DFT results

compound; space group; system; method; remark; result; experimental value
Au3CuO6; P1; temperature: 900, bands: hse06, carriers: electrons, doping: 19; strained cells' stresses (r2SCAN); -; longitudinal modulus, as AMSET was given it 168 GPa; -
LaNi3O6; C2/m; -; r2SCAN+U; -; volume 12.2 Å³ per atom; -
Ga2Se5; Pnn2; temperature: 900, bands: hse06, carriers: holes, doping: 19; perturbation theory (r2SCAN); -; electronic permittivity, as AMSET was given it 7.7; -
rock-salt barium oxide; -; -; TASK; -; calculated excess of the least direct gap over the band gap in TASK 0.00 eV; -
Gd3NdGe4O14 (21-31) surface; R-3m; -; r²SCAN; may be polar; surface energy 1.36 J/m²; -
AuCu4Ca (11-21) surface; P-6m2; -; r²SCAN; -; surface energy 1.22 J/m²; -
ZnHgGeTe4; I-4; temperature: 300; r2SCAN+rVV10; -; "lattice thermal conductivity in its best direction at 300 K by the Boltzmann equation in r2SCAN 2.49 W/(m K); mean lattice thermal conductivity with one isotope of each element at 300 K by the Boltzmann equation in r2SCAN 2.02 W/(m K); share of the heat-carrying phonons' scattering that is by four-phonon collisions at 300 K by the Boltzmann equation in r2SCAN 15.4 %; free path beyond which half of the heat is carried at 300 K by the Boltzmann equation in r2SCAN 34.9 nm; lattice thermal conductivity along a at 300 K by the Boltzmann equation in r2SCAN 2.49 W/(m K); lattice thermal conductivity along b at 300 K by the Boltzmann equation in r2SCAN 2.49 W/(m K)"; -
NaBaH2F; Pnma; -; r²SCAN; -; net magnetic moment 0.00 μB per atom; -
Ca6CeO8; Fm-3m; -; HSE; -; calculated band gap 4.79 eV; -
Zn4Zr5; I4/mmm; -; r²SCAN; -; bulk modulus 111 GPa; -
ZnHgTe2; P-4m2; -; strained cells' stresses (r2SCAN); -; longitudinal modulus, as AMSET was given it 69 GPa; -
AlMn2Na5F12; P-1; -; r2SCAN+U; -; net magnetic moment 0.00 μB per atom; -
TaTiHf2Pb2SrKS12; Pm; -; r²SCAN; -; "density 5.44 g/cm³; energy above competing phases 28 meV/atom; cohesive energy 4.92 eV/atom"; -
Sc4Ca3O8; Cmcm; -; r²SCAN; -; "density 3.90 g/cm³; energy above competing phases 76 meV/atom; cohesive energy 6.38 eV/atom; states at Fermi level 0.20 per eV per atom"; -
vanadium dioxyfluoride (VO2F); Pbam; -; r2SCAN+U; -; static dielectric constant 29.5; -
bismuth antimonide (BiSb); Fm-3m; -; r2SCAN+rVV10; -; net magnetic moment 0.00 μB per atom; -
NbHfGaO6; P42nm; -; Meep, on r2SCAN with the gap of HSE06; -; "wire-grid extinction ratio at 193 nm 28.7 dB; wire-grid transmittance at 193 nm 28 %"; -
Mn3ScO6; Ia-3; -; r2SCAN with the gap of HSE06, with independent particles; -; "film's extinction coefficient k at 193 nm 1.13; film's refractive index n at 193 nm 2.55"; -
Rh2MgO4; Fd-3m; temperature: 300; Boltzmann equation in PET-MAD, on a structure that the potential relaxed and DFT didn't; -; "share of the lattice thermal conductivity that is tunnelling between modes at 300 K by the Boltzmann equation in a learned potential 1.01 %; share of the heat-carrying phonons' scattering that is by four-phonon collisions at 300 K by the Boltzmann equation in a learned potential 2.7 %; free path beyond which half of the heat is carried at 300 K by the Boltzmann equation in a learned potential 175.6 nm; lattice thermal conductivity along a at 300 K by the Boltzmann equation in a learned potential 52.53 W/(m K); lattice thermal conductivity along b at 300 K by the Boltzmann equation in a learned potential 52.53 W/(m K); lattice thermal conductivity along c at 300 K by the Boltzmann equation in a learned potential 52.53 W/(m K)"; -
SnBi2S4; Pnma; -; r²SCAN; -; formation energy -0.42 eV per atom; -
LiNbO3-type nickel titanate (10-14) surface; -; -; r²SCAN; may be polar; surface energy 1.97 J/m²; -
SnZnCs2Te4 (001) surface; C2/c; -; r2SCAN+rVV10; -; surface energy 0.21 J/m²; -
NpRb2O4; I4/mmm; -; r2SCAN+U; -; formation energy -2.65 eV per atom; -
hexagonal GST124; R-3m; temperature: 600, bands: hse06; Boltzmann transport with scattering in proportion to the density of states (r2SCAN's bands fitted to HSE06's, with spin-orbit coupling); -; Seebeck coefficient without doping at 600 K, with scattering in proportion to the density of states 71 μV/K; -
Bi3Pb4 (21-31) surface; P63/m; -; r2SCAN+rVV10; -; surface energy 0.43 J/m²; -
ZnBe5As2Se3; Imm2; -; TASK; -; calculated excess of the least direct gap over the band gap in TASK 0.03 eV; -
COF2; Cmcm; -; HSE; -; calculated band gap 8.05 eV; -
Ga2In2SiTe4; C2; -; HSE; -; calculated band gap 1.71 eV; -
galena (PbS); Fm-3m; -; HSE; -; formation energy -0.56 eV per atom; formation enthalpy = -100.4 kJ/mol (298 K)
spinel magnesium orthogermanate; -; temperature: 300, grain: 20; Boltzmann equation in r2SCAN; -; "mean lattice thermal conductivity at 300 K by the Boltzmann equation in r2SCAN 33.72 W/(m K); lattice thermal conductivity in its worst direction at 300 K by the Boltzmann equation in r2SCAN 33.72 W/(m K); ratio of the best direction's lattice thermal conductivity to the worst's at 300 K by the Boltzmann equation in r2SCAN 1.00; mean width of the phonons, as a share of their frequency, at 300 K by the Boltzmann equation in r2SCAN 0.76 %; share of the lattice thermal conductivity that is tunnelling between modes at 300 K by the Boltzmann equation in r2SCAN 1.92 %; mean lattice thermal conductivity in r2SCAN at 300 K in grains of 20 nm 9 W/(m K)"; -
Heusler AlPd2Sc; Fm-3m; -; r²SCAN; -; volume 15.9 Å³ per atom; -
Bi3Ba4F4; I4/mmm; -; r2SCAN+rVV10; -; "least plasma energy over polarisations 0.03 eV; ratio of the second-greatest to the greatest of the three principal plasma energies 1; share of sunlight that a flat surface absorbs 43 %; transmittance of daylight through a film 200 nm thick 16 %; plasmonic quality −ε1/ε2 at 555 nm 0.00; reflectance at 555 nm 54 %"; -